First-principles data

compound  case  theory  remark  energy of segregation from the centre of the film (negative if exothermic) [eV per Al]
isolated slab with 6 metal-atom layers built from bulk ferroelectric Pca21 ZrO₂ in the (111) orientation  polar axis c, OH⁻ and H⁺ added on the positive and negative faces (1 × each), co-doped 2 Al for Zr and 1 O vacancy per 46 Å² cell, dopants in the negative face's top cation layer  PBEsol on r²SCAN+rVV10 geometries  the same calculation in r2SCAN+rVV10 missed its lab check; includes a lasting rearrangement of the host  -0.527